Simulation summary

## Cu<sub>4</sub>Sb<sub>4</sub>SeS<sub>3</sub>Te<sub>4</sub> (Pm, No. 6)
rev-vdW-DF2 results
remark: doubtful: the gap is so narrow that the bands may be inverted
hole mass (harmonic mean over directions): 0.155 m_e

## BiGaPt<sub>2</sub>Zr<sub>2</sub> (I-42d, No. 122)
r²SCAN+D3(BJ)-ATM results
hole mass (harmonic mean over directions): 0.456 m_e

## In4SeS3 (P1)
r²SCAN+D3(BJ) results
hole mass (harmonic mean over directions): 0.383 m_e
energy of mixing from InSe and InS in the C2/m structure: 3.915 meV/atom

## V<sub>2</sub>SeS<sub>3</sub>N<sub>6</sub>Cl<sub>4</sub> (P1, No. 1)
r²SCAN+D3(BJ) results
hole mass (harmonic mean over directions): 4.232 m_e
energy of mixing from VS2N3Cl2 and VSe2N3Cl2 in the P-1 structure: -2.901 meV/atom

## ordered Cs<sub>0.25</sub>Rb<sub>0.75</sub>Au (R-3m, No. 166)
PBEsol results
remark: doubtful: the gap is so narrow that the bands may be inverted
hole mass (harmonic mean over directions): 0.135 m_e

## AlAuSeS (Cm, No. 8)
HISS results
remark: doubtful
hole mass (harmonic mean over directions): 0.546 m_e

## HfGeO4 (P4/nbm)
HSE06 results
remark: doubtful
hole mass (harmonic mean over directions): 2.002 m_e

## PdTl2Br2Cl4 (I4/mmm)
r2SCAN results
hole mass (harmonic mean over directions): 1.087 m_e